First-principles data

| Compound | Symmetry | Case | Theory | Result |
|---|---|---|---|---|
| CsO12Os4Rb | I-4m2 | -1% isotropic strain within the (001) plane | DFT-PBEsol | electronic DOS in a window of about ±0.4 eV centered on the Fermi energy 0.525 states/eV per atom; mean biaxial stress (tension positive) -2.071 GPa |
| I2KN2Sc | P4/mbm | - | optB86b-vdW | electronic DOS in a window of about ±0.4 eV centered on the Fermi energy 0.385 states/eV per atom |
| S5Se3Sn2Ti2 | Pm | - | rev-vdW-DF2 | electronic DOS in a window of about ±0.4 eV centered on the Fermi energy 0.300 states/eV per atom |
| ReSe8W3 | P-6m2 | under an applied pressure of 4.5 GPa | DFT-PBE | electronic DOS in a window of about ±0.4 eV centered on the Fermi energy 0.261 states/eV per atom |
| CHfNTi | Pm | - | DFT-r2SCAN | electronic DOS in a window of about ±0.4 eV centered on the Fermi energy 0.288 states/eV per atom |
| Mo2ReS8V | Pmm2 | +1.2% isotropic strain within the (010) plane | r²SCAN+D3(BJ) | electronic DOS in a window of about ±0.4 eV centered on the Fermi energy 0.369 states/eV per atom; E_strained − E_unstrained 3.566 meV/atom; mean biaxial stress (tension positive) 2.896 GPa |
| C3Hf2Mo | P6_3mc | +4.5% [11-20] uniaxial strain, lateral dimensions fixed | DFT-PBE | electronic DOS in a window of about ±0.4 eV centered on the Fermi energy 0.663 states/eV per atom |
| GeMoSi7W3 | Pm | (010) in-plane biaxial strain of -3%, no out-of-plane cell relaxation | DFT-r2SCAN | electronic DOS in a window of about ±0.4 eV centered on the Fermi energy 0.094 states/eV per atom; E_strained − E_unstrained 53.26 meV/atom; mean biaxial stress (tension positive) -22.27 GPa |
| Si8Ti7Zr | Pmmm | - | DFT (LDA) | electronic DOS in a window of about ±0.4 eV centered on the Fermi energy 0.609 states/eV per atom |
| LaLuRu6Si4 | P6/mmm | under an applied pressure of 3 GPa | DFT-r2SCAN | electronic DOS in a window of about ±0.4 eV centered on the Fermi energy 0.760 states/eV per atom |
| Al3C4Zr2 | P6_3/mmc | - | LAK | electronic DOS in a window of about ±0.4 eV centered on the Fermi energy 0.102 states/eV per atom |
| O8PbV3 | Cmmm | - | PBE+U | electronic DOS in a window of about ±0.4 eV centered on the Fermi energy 0.236 states/eV per atom; spin polarization near the Fermi level 77.27 %; largest local spin magnetic moment μ_spin 1.058 μ_B |
| Ba3Fe2O5S | P4/mmm | - | DFT-PBEsol | electronic DOS in a window of about ±0.4 eV centered on the Fermi energy 0.392 states/eV per atom; spin polarization near the Fermi level -27.54 %; largest local spin magnetic moment μ_spin 3.183 μ_B |
| Te | P4/mmm | - | DFT (LDA) | electronic DOS in a window of about ±0.4 eV centered on the Fermi energy 0.570 states/eV per atom |
| Co2Ni3Si10 | C2/m | -2% isotropic strain within the (001) plane | DFT (LDA) | electronic DOS in a window of about ±0.4 eV centered on the Fermi energy 0.180 states/eV per atom |
| Hf6AlSiC4 | P-6m2 | - | DFT (LDA) | electronic DOS in a window of about ±0.4 eV centered on the Fermi energy 0.267 states/eV per atom |